Calculated properties

* Zr$_{3}$TiC$_{2}$Sn$_{2}$ [P3m1, no. 156], V$_{Zr}^{0}$ center (site 2 of 3), 32-atom cell, chemical potentials of the pure elements: TPSS (remark: doubtful: it includes the strain energy of another functional's geometry) formation enthalpy 4.4 eV
* scheelite hafnium germanate: evGW0@PBEsol computed max. energy gap near E$_{F}$ 6.572 eV, computed energy gap between occupied and unoccupied states 6.572 eV